Calculated properties

Cu$_{2}$Nb (#191) | MACE-MPA-0 (machine-learned potential) | atomic volume: 14 Å^3/atom
Mo$_{5}$W$_{4}$Nb (#123), uniaxial strain ε = +2% along [001] | r2SCAN | atomic volume: 16 Å^3/atom
AuK$_{4}$I$_{2}$Cl (#74) | WC (remark: doubtful: it includes the strain energy of another functional's geometry) | energy relative to the ordered P-1 structure: -6.904 meV atom⁻¹
Al$_{2}$Pt$_{2}$CoCrTi$_{2}$ (#99) | r2SCAN (remark: doubtful) | average DOS within approximately ±0.4 eV of the Fermi level: 0.433 states/eV per atom | electron spin polarization in an energy window around E$_{F}$: 48.97 % | largest atomic spin magnetic moment: 1.466 μB
hexagonal Pd$_{2}$Ge (#189) | PET-MAD-S 1.6 (machine-learned potential) | elastic stiffness constant C$_{44}$: 64.67 GPa | Voigt-Reuss-Hill Poisson ratio ν$_{VRH}$: 0.394 | longitudinal sound velocity v$_{l}$ (polycrystalline): 4.397 km s⁻¹ | polycrystalline transverse sound velocity: 1.839 km s⁻¹ | Θ$_{D}$ (elastic): 250.8 K
CO$_{2}$ (#136) | GLLB-SC | computed bandgap: 11.3 eV
ordered CuSn$_{0.5}$Si$_{0.5}$P$_{2}$ (#82) | PET-OMat-S (machine-learned potential) | elastic stiffness constant C$_{44}$: 31.30 GPa | Voigt-Reuss-Hill Poisson ratio ν$_{VRH}$: 0.372
ordered Ba$_{0.5}$Ca$_{0.5}$Ta$_{0.5}$Nb$_{0.5}$O$_{3}$ (#216), keeping the BaSrTaNbO$_{6}$ lattice | rSCAN | average DOS within approximately ±0.2 eV of the Fermi level: 0.270 states/eV per atom
rhombohedral PbCsF$_{3}$ | r2SCAN | m$_{h}$* (harmonic average over directions): 0.638 m_e
GaNi$_{6}$Mg (#123) | MACE-MPA-0 (machine-learned potential) | atomic volume: 12 Å^3/atom
ordered MgS$_{0.5}$Te$_{0.5}$ (#122) | r2SCAN | m$_{h}$* (harmonic average over directions): 0.901 m_e | G$_{VRH}$: 17.22 GPa | Young's modulus E in the Hill approximation: 46.16 GPa | elastic stiffness constant C$_{11}$: 61.10 GPa | elastic stiffness constant C$_{12}$: 41.50 GPa
NbCuS$_{3}$ (#148) | r2SCAN0 | computed lowest direct band-gap energy E$_{dir}$: 1.790 eV | 50th-percentile optical transition energy: 3.003 eV